First-principles data

[HSE06 hybrid DFT] AgAs2 (P21/c): calculated band gap = 0.95 eV
[HSEsol] ordered W0.5Mo0.5S1.5Se0.5 (C2/m), 2D sheet, 3 layers: calculated band gap = 1.46 eV
[DFT (PBEsol)] Ag2Nb3Se6Te (Amm2), (010)-oriented surface, 15.2 Å film: vacuum work function = 4.27 eV
[HSE06 hybrid DFT] Cd5HgMgTe7 (P1), neutral mercury-on-cadmium antisite (site 2 of 5), 28-atom cell, from the pure elements: formation energy = 0.66 eV
[HSE06 hybrid DFT] Co2Cu6Ni2PdPt5 (P1) (remark: doubtful: it includes the strain energy of another functional's geometry): ΔH_mix relative to Co2Ni3Pt5Cu6 (P1) and Co2Pd3Pt5Cu6 (P1) = 4.479 meV/atom
[SevenNet-l3i5 (machine-learned potential)] ordered Cd0.25Hg0.25Zn0.5S (P-42m), neutral cadmium vacancy defect, 32-atom cell, from the pure elements: formation energy = 2.79 eV
[DFT-LDA] Ba2IrRh3Sn4 (P-4m2), antimony atom occupying a tin lattice site (site 2 of 3), 1 in 16: density of states within about 0.4 eV of the Fermi energy = 0.641 states/eV per atom
[HSE06 hybrid DFT] Al3Ga2Zn2 (C2/m) (remark: doubtful: it includes the strain energy of another functional's geometry): enthalpy of formation = 0.05 eV atom⁻¹
[r2SCAN meta-GGA] potassium metatantalate (KTaO3) (C2/c), (110)-oriented surface, 7.8 Å film: IP = 5.40 eV
[PBEsol+DMFT] GaIrMgNi (F-43m): largest long-lived d-shell local moment in the paramagnetic state = 0.091 Bohr magnetons, highest instantaneous on-site magnetic moment of the d electrons = 0.935 Bohr magnetons
[WC] SrZn5 (P6/mmm), In substituting for Zn (6-fold site), 1 in 30: density of states within about 0.4 eV of the Fermi energy = 0.364 states/eV per atom
[DFT (PBEsol)] CaCu2MgP2 (P-3m1): elastic stiffness constant C33 = 96.01 GPa, elastic stiffness constant C44 = 35.38 GPa, ν_VRH = 0.267, vL (polycrystal) = 5.867 km/s, transverse sound velocity vt of the polycrystalline aggregate = 3.308 km/s, Debye temperature derived from elastic moduli = 432.0 K